DFT results

With SCAN, we obtain for Rb2SnF6 [P-3m1, trigonal] a conduction-band effective mass of 0.70 mₑ.
With DFT (PBEsol), we obtain for La4AgGaO8 [C2/m] a conduction-band effective mass of 0.52 mₑ.
With DFT (PBEsol), we obtain for GeSi2O6 [C222, orthorhombic] (uniaxially strained by -1% along [100]) a conduction-band effective mass of 0.54 mₑ.
With DFT (PBEsol), we obtain for γ-Li3PO4 (-3% biaxial strain parallel to (001)) a conduction-band effective mass of 0.63 mₑ.
Calculations on Hf3SnO8 [P-4m2, tetragonal] (external pressure of 12 GPa) with DFT (PBE) yield a conduction-band effective mass of 0.45 mₑ.
With DFT (r2SCAN), we obtain for K4SbNbO6 [P3] (remark: doubtful) a conduction-band effective mass of 1.67 mₑ.
With DFT (PBEsol), we obtain for YSc2Al2N5 [Immm, orthorhombic] a conduction-band effective mass of 0.31 mₑ.
Calculations on ZrPCl [P-4m2, tetragonal] (external pressure of 2 GPa) with TPSS yield a conduction-band effective mass of 0.23 mₑ.
With LAK, we obtain for Sr2HfZrO6 [Fm-3m, cubic] (external pressure of 3 GPa) a conduction-band effective mass of 0.52 mₑ.
With DFT (PBEsol), we obtain for Pb2SnZrO6 [P4/mmm, tetragonal] a conduction-band effective mass of 0.28 mₑ.
Calculations on LiCa2LaTi4O12 [I4/mmm, tetragonal] with DFT-LDA (remark: doubtful) yield a conduction-band effective mass of 0.55 mₑ.
With DFT (PBE), we obtain for a sheet of PtZrTiS6 (on the lattice of HfZrTiS6) a conduction-band effective mass of 1.09 mₑ.